DFT results

Q: What does PBEsol give for a (100) film of Rh4NiZn (about 13 Å thick (on the ordered crystal's own axes))?
A: The unit cell dimension a is 4.565 Å, the unit-cell edge length b is 7.866 Å, the avg. NN distance rNN is 2.589 Å and the distance between the outermost atomic planes is 11.17 Å.

Q: What does r²SCAN give for a Zn-on-Al substitution (Zn_Al) (site 2 of 3) in GaAl5Sb6 (No. 25) (1 in 10)?
A: The unit cell dimension a is 4.356 Å, the unit-cell edge length b is 13.13 Å, the lattice constant c is 6.145 Å, the mean distance between the dopant and its 4 nearest neighbours is 2.634 Å and the volumetric strain based on volume per atom is -0.537 %.

Q: What does r²SCAN give for ZrAuGe2 (No. 129)?
A: The unit cell dimension a is 3.908 Å and the lattice constant c is 9.497 Å.

Task: estimate the HSE06 result for a Cd-on-Cu substitution (Cd_Cu) in Li5CuO4 (No. 12) (1 in 7).
Answer: unit cell dimension a 4.614 Å, unit-cell edge length b 9.249 Å, lattice constant c 4.601 Å, mean distance between the dopant and its 4 nearest neighbours 2.061 Å and volumetric strain based on volume per atom 1.885 %

Task: estimate the r²SCAN result for a Hf-on-W substitution (Hf_W) (site 2 of 2) in Ti3Nb2W2N7 (No. 156) (12.5% Hf).
Answer: unit cell dimension a 2.899 Å, lattice constant c 19.64 Å, mean distance between the dopant and its 6 nearest neighbours 2.203 Å and volumetric strain based on volume per atom 0.574 %

Q: What does PBEsol give for Ca3Mg2Ga4 (No. 12)?
A: The unit cell dimension a is 11.36 Å, the unit-cell edge length b is 4.497 Å and the lattice constant c is 8.801 Å.

Q: What does r²SCAN give for an Y-on-La substitution (Y_La) in Cs3LaI6 (No. 84) (1 in 4)?
A: The unit cell dimension a is 10.68 Å, the lattice constant c is 8.796 Å, the mean distance between the dopant and its 6 nearest neighbours is 3.045 Å and the volumetric strain based on volume per atom is -0.984 %.

Q: What does PBEsol give for a Zn-on-Al substitution (Zn_Al) in YAg8Al4 (No. 12) (1 in 8)?
A: The unit cell dimension a is 10.57 Å, the unit-cell edge length b is 9.163 Å, the lattice constant c is 5.283 Å, the mean distance between the dopant and its 10 nearest neighbours is 2.702 Å and the volumetric strain based on volume per atom is -0.344 %.

Q: What does r²SCAN give for YZr2Ga9 (No. 123)?
A: The unit cell dimension a is 4.130 Å and the lattice constant c is 12.47 Å.

Task: estimate the r²SCAN result for CaAuAl2 (No. 63).
Answer: unit cell dimension a 4.335 Å, unit-cell edge length b 10.47 Å, lattice constant c 7.076 Å, theoretical density 6.016 g/cm³, avg. NN distance rNN 2.716 Å and shortest nearest-neighbor distance 2.632 Å

Q: What does r²SCAN give for a Si-on-Sb substitution (Si_Sb) in La2Cd2PSbO2 (No. 99) (1 in 4)?
A: The unit cell dimension a is 4.235 Å, the lattice constant c is 9.481 Å, the mean distance between the dopant and its 4 nearest neighbours is 2.725 Å and the volumetric strain based on volume per atom is -1.211 %.

Q: What does r2SCAN+rVV10 give for Cu substituting for Sb in rhombohedral Sb2Te3 (R-3m) (12.5% Cu)?
A: The unit cell dimension a is 4.211 Å, the lattice constant c is 30.75 Å, the mean distance between the dopant and its 6 nearest neighbours is 3.119 Å and the volumetric strain based on volume per atom is -4.032 %.

Q: What does PBEsol give for a Cu-on-Co substitution (Cu_Co) (next to 4 Co, 2 Mn, 4 Ni and 2 Pt) in MnCo3PtNi3 (No. 25) (1 in 12)?
A: The unit cell dimension a is 3.518 Å, the unit-cell edge length b is 3.569 Å, the lattice constant c is 7.185 Å, the mean distance between the dopant and its 12 nearest neighbours is 2.534 Å and the volumetric strain based on volume per atom is 0.293 %.

Task: estimate the r²SCAN result for a Zn-on-Nb substitution (Zn_Nb) (7-fold site) in Nb5Se4 (No. 87) (1 in 15).
Answer: unit cell dimension a 9.886 Å, lattice constant c 3.514 Å, mean distance between the dopant and its 7 nearest neighbours 2.692 Å and volumetric strain based on volume per atom 0.712 %

Task: estimate the r²SCAN result for a Pt-on-Ag substitution (Pt_Ag) in AgCu4Bi (No. 216) (1 in 4).
Answer: unit cell dimension a 7.095 Å, mean distance between the dopant and its 16 nearest neighbours 2.949 Å and volumetric strain based on volume per atom -0.987 %

Task: estimate the r²SCAN result for a Ge-on-Sb substitution (Ge_Sb) in Sc4CuC2Sb (No. 187) (1 in 4).
Answer: unit cell dimension a 3.386 Å, lattice constant c 13.48 Å and volumetric strain based on volume per atom -0.908 %

Q: What does r²SCAN give for Ni3Cu2Ga (No. 65)?
A: The unit cell dimension a is 3.675 Å, the unit-cell edge length b is 10.90 Å, the lattice constant c is 3.345 Å, the theoretical density is 9.241 g/cm³, the avg. NN distance rNN is 2.460 Å and the shortest nearest-neighbor distance is 2.452 Å.

Q: What does r²SCAN give for an Ir-on-Si substitution (Ir_Si) (site 5 of 5) in SiC (No. 156) (1 in 20)?
A: The unit cell dimension a is 3.093 Å, the lattice constant c is 12.66 Å, the mean distance between the dopant and its 4 nearest neighbours is 2.009 Å and the volumetric strain based on volume per atom is 1.567 %.

Task: estimate the r²SCAN result for In substituting for Mg in MgPtAgGa (F-43m) (1 in 8).
Answer: unit cell dimension a 6.350 Å, mean distance between the dopant and its 8 nearest neighbours 2.779 Å and volumetric strain based on volume per atom 1.151 %

Task: estimate the r²SCAN result for Ta3W2Mo3 (R-3m).
Answer: unit cell dimension a 9.069 Å and lattice constant c 5.534 Å

Q: What does r²SCAN give for a Li-on-Ag substitution (Li_Ag) (12-fold site) in Sr2Pt5Ag5 (No. 47) (1 in 10)?
A: The unit cell dimension a is 4.484 Å, the unit-cell edge length b is 5.512 Å, the lattice constant c is 9.532 Å, the mean distance between the dopant and its 12 nearest neighbours is 2.951 Å and the volumetric strain based on volume per atom is -0.887 %.

Q: What does HSE06 give for an As-on-Zn substitution (As_Zn) in ZnMoO4 (No. 13) (1 in 4)?
A: The unit cell dimension a is 4.753 Å, the unit-cell edge length b is 5.738 Å, the lattice constant c is 5.029 Å, the mean distance between the dopant and its 6 nearest neighbours is 2.239 Å and the volumetric strain based on volume per atom is 3.896 %.

Q: What does PBEsol give for a thin (110)-oriented layer of ThSb (about 11 Å thick)?
A: The unit cell dimension a is 3.809 Å, the unit-cell edge length b is 5.386 Å, the avg. NN distance rNN is 3.233 Å and the distance between the outermost atomic planes is 8.305 Å.

Task: estimate the r²SCAN result for Y2VIr3 (No. 166).
Answer: unit cell dimension a 5.561 Å and lattice constant c 11.91 Å